Computed values

ordered In0.2Ga0.8P in I-4, tetragonal | DFT-PBEsol | bulk modulus 80 GPa
FeAu2Ni4 in R-3m, rhombohedral | EAM (force field) | bulk modulus 131 GPa
RuNi3GeSi3 in Pm, monoclinic | PET-OMat-S (machine-learned potential) | bulk modulus 170 GPa
Pt7Cu in Fm-3m, cubic | DFT-PBEsol | bulk modulus 275 GPa
L12 PtPd3, on the lattice of MnPd3 | PET-OMat-S (machine-learned potential) | bulk modulus 195 GPa
zinc-blende GaAs in F-43m | PET-OMAD-S (machine-learned potential) | bulk modulus 64 GPa; vs expt.: bulk modulus = 74.66 GPa (298 K, isothermal)
HfZrSn2O8 in Cmm2, orthorhombic | MACE-MPA-0+D3(BJ) (machine-learned potential) | bulk modulus 189 GPa
ScLa2AlO6 in R3 | SevenNet-l3i5 (machine-learned potential) | bulk modulus 112 GPa